2×1-reconstructed Si(001) with all other surface sites terminated by H, reaction B(C2H5)2* → BH(C2H5)* + C2H4(g) (β-hydride elimination; the group's β H atom goes to the B atom that bore the alkyl) at the two atoms of one dimer (Si-B(C2H5)2 and Si-H), 2.36 nm² surface cell
functional: r2SCAN+rVV10
remark: its k-points omit Γ, so the gap may be too wide
vacuum-aligned highest occupied eigenvalue of the initial slab: -5.20 eV
pre-reaction slab LUMO (vs. vacuum): -3.23 eV
slab HOMO energy vs. vacuum after reaction (any gas-phase product removed): -5.28 eV
E_LUMO of the reacted slab vs. vacuum (any gas-phase product removed): -3.31 eV